First-principles data

| Compound | Symmetry | Case | Method | Remark | Surface energy [J/m²] |
|---|---|---|---|---|---|
| LaIrGe3 | I4mm | (100) surface, 6.7 Å film | PET-OMat-S (machine-learned potential) | - | 0.93 |
| Sc2Pt | Pnma | (001)-oriented surface, 4.1 Å film | PET-MAD-S 1.6 (machine-learned potential) | - | 1.19 |
| NiSb2 | Pnnm | (001)-oriented surface, 7.8 Å film | r2SCAN+rVV10 | doubtful: it includes the strain energy of another functional's geometry | 1.12 |
| SrCuFeO3 | Amm2 | (010) surface, 7.9 Å film | rigid-ion Morse (force field) | - | 1.39 |
| NiPt | R-3m | (10-10)-oriented surface, 5.5 Å film | MEAM (force field) | - | 1.87 |
| Li3Al2 | R-3m | (0001)-oriented surface, 4.7 Å film | PBE+D3(BJ) | doubtful: it includes the strain energy of another functional's geometry | 1.03 |
| Al3B2P2As3 | R3m | (11-20)-oriented surface, 3.7 Å film | PBEsol | doubtful: it includes the strain energy of another functional's geometry | 0.69 |
| MgInAlO4 | R3m | (11-20)-oriented surface, 6.6 Å film | MACE-MPA-0+D3(BJ) (machine-learned potential) | - | 1.40 |
| WAs2 | C2/m | (100) surface, 4.0 Å film | r2SCAN | doubtful: it includes the strain energy of another functional's geometry | 1.25 |
| YTeF | P4/nmm | (100)-oriented surface, 8.1 Å film | LDA | doubtful: it includes the strain energy of another functional's geometry | 0.81 |
| c-BP | - | (110)-oriented surface, 16.0 Å film | LDA | - | 2.41 |
| sphalerite (ZnS) | - | (110)-oriented surface, 15.4 Å film | PET-OMAD-S (machine-learned potential) | - | 0.51 |
| ordered InP0.5As0.5 | R3m | (11-20)-oriented surface, 10.6 Å film | r2SCAN | - | 0.63 |
| Zr2N | P42/mnm | (001)-oriented surface, 4.9 Å film | r2SCAN+rVV10 | doubtful: it includes the strain energy of another functional's geometry | 2.54 |
| Ba2LaTaO6 | C2/m | (010)-oriented surface, 9.1 Å film | SevenNet-0 (machine-learned potential) | - | 1.00 |
| VOTe | Cmmm | (100)-oriented surface, 6.4 Å film | SevenNet-0 (machine-learned potential) | - | 0.12 |